First-principles data

Calculations on TiTaN₂ [P4/mmm, tetragonal] with r2SCAN yield a N(E) within ~0.2 eV of E_F of 0.445 states/eV per atom and an E − E(R3̄m) of -3.68 meV atom⁻¹.
With LDA, we obtain for mitrofanovite Pt₃Te₄ (+3% equibiaxial strain in (0001), other strain components zero) a N(E) within ~0.2 eV of E_F of 0.358 states/eV per atom.